First-principles data

1. SnSiGe₈C₂ (Cm, No. 8): GFN1-xTB (tight binding) volume per atom 20.2 Å³ per atom
2. BN, ultrathin sheet, isotropic in-plane strain of +2%: HSE06@PBE calculated energy gap 5.69 eV
3. SiGeN₂O (Cc, No. 9), +2% strain applied along the [100] axis: PBE lattice parameter a 9.396 Å, lattice parameter b 5.651 Å, unit-cell edge length c 5.019 Å, calculated density 3.607 g/cm^3, average nearest-neighbour interatomic distance 1.712 Å, minimum distance from Ge to its nearest neighbors 1.790 Å
4. CdPbS₂ (P4/mmm, No. 123): PBE calculated density 6.622 g/cm^3, average nearest-neighbour interatomic distance 2.883 Å, lattice parameter a 4.085 Å, unit-cell edge length c 5.765 Å, mean bond length between the Cd site and its 6 nearest neighbours 2.887 Å
5. Nb4V2C3N3 (P3m1): PET-OMat-S (machine-learned potential) heat of formation -0.71 eV atom⁻¹
6. FeMoPBi (P3m1, No. 156), +3.38% shear deformation between [0001] and [11̄00]: LDA magnetic moment 0.00 μ_B/atom
7. Ge2SiC (Cm): PBEsol DOS near EF (about ±0.2 eV) 0.083 states/eV per atom
8. Pb₂Si₃C₅ (R3m, No. 160): PBEsol calculated density 7.035 g/cm^3, average nearest-neighbour interatomic distance 1.968 Å, lattice parameter a 3.318 Å, unit-cell edge length c 41.50 Å, mean bond length between the Pb site and its 4 nearest neighbours 2.179 Å
9. Si₂CGe (P3m1, No. 156): r²SCAN (remark: without LO-TO splitting) highest-frequency Γ mode without LO–TO splitting 720 cm-1
10. PbSiO3 (Pm-3m), +1.6% biaxial strain in the (111) plane: PBE (remark: doubtful) calculated energy gap 0.98 eV
11. W (Im3̄m, No. 229): rSCAN DOS near EF (about ±0.2 eV) 0.402 states/eV per atom, mean Fermi velocity ⟨vF⟩ 8.705 10⁵ m/s, shear modulus (VRH average) 156.7 GPa, E_Hill 405.6 GPa, elastic modulus C11 568.0 GPa, elastic modulus C12 209.0 GPa [experimental value: shear modulus = 152 GPa (single crystal, same in all crystal directions), Young's modulus = 411 GPa (isotropic), C11 = 522.39 GPa (cubic, single crystal, 297 K), C12 = 198 GPa (bcc, single crystal, 298 K)]
12. cubic SrVO₃: SCAN (remark: doubtful) spin polarisation in the vicinity of the Fermi level 97.61 %, maximum atom-resolved spin moment 1.031 μB